compound, space group, case, method, result
ZnCsI3, #12, "(001) slab, 12.3 Å film", r²SCAN, surface energy 0.05 J/m²
Zr5Te4, #87, "Y_Zr center (12-fold site), 1 in 15", r²SCAN+rVV10, substitution energy 0.50 eV